| Formula | Symmetry | Case | Functional | Remark | Result |
|---|---|---|---|---|---|
| Ag2GeTe2S | No. 36 | nickel interstitial | r2SCAN+rVV10, against HSE06's band edges | - | donor ionization energy 0.52 eV; depth of the deepest CTL from the closest band edge 0.17 eV |
| yttrium scandium nitride YSc5N6 | No. 12 | hafnium atom occupying a scandium lattice site | a hydrogen-like model (on r2SCAN's band mass) | a hydrogen-like estimate | donor ionization energy 0.00 eV; depth of the deepest CTL from the closest band edge 0.00 eV |
| Ag2CdSnSeS3 | No. 8 | cobalt atom occupying a silver lattice site | r2SCAN+rVV10, against HSE06's band edges | - | donor ionization energy 0.14 eV; depth of the deepest CTL from the closest band edge 0.14 eV |
| germanium disulfide (GeS2) | No. 122 | chlorine interstitial | r2SCAN, against HSE06's band edges | - | donor ionization energy 1.70 eV; acceptor level above the VBM 2.12 eV; depth of the deepest CTL from the closest band edge 1.70 eV |
| InAsS3 | Cmc21 | interstitial Mg | r2SCAN+rVV10, against HSE06's band edges | - | donor ionization energy 0.29 eV; depth of the deepest CTL from the closest band edge 0.29 eV |
| wurtzite indium antimonide | - | copper interstitial | a hydrogen-like model (on r2SCAN+rVV10's band mass) | a hydrogen-like estimate | donor ionization energy 0.00 eV; depth of the deepest CTL from the closest band edge 0.00 eV |
| ordered GeSe0.25S0.75 | No. 2 | boron atom occupying a germanium lattice site | r2SCAN+rVV10, against HSE06's band edges | - | donor ionization energy 0.57 eV; acceptor level above the VBM 1.06 eV; depth of the deepest CTL from the closest band edge 0.57 eV |
| gamma-yttrium pyrosilicate | - | nickel interstitial | r2SCAN, against HSE06's band edges | - | donor ionization energy 2.71 eV; acceptor level above the VBM 5.67 eV; depth of the deepest CTL from the closest band edge 2.97 eV |
| ordered Hf0.5Zr0.5O2 | No. 115 | bismuth atom occupying a hafnium lattice site | r2SCAN, against HSE06's band edges | - | donor ionization energy 3.91 eV; acceptor level above the VBM 2.05 eV; depth of the deepest CTL from the closest band edge 2.05 eV |
| Cd5ZnO6 | C2/m | interstitial Si | a hydrogen-like model (on r2SCAN's band mass) | a hydrogen-like estimate | donor ionization energy 0.00 eV; depth of the deepest CTL from the closest band edge 0.06 eV |
| ordered Ba0.75Sr0.25Si2O2N2 | No. 1 | gold interstitial | r2SCAN, against HSE06's band edges | - | donor ionization energy 2.25 eV; depth of the deepest CTL from the closest band edge 2.25 eV; acceptor level above the VBM 3.20 eV |
| As2Te2S | No. 166 | zinc interstitial | r2SCAN+rVV10, against HSE06's band edges | relaxed again to a volume 8% larger than its try's | donor ionization energy 0.42 eV; depth of the deepest CTL from the closest band edge 0.42 eV |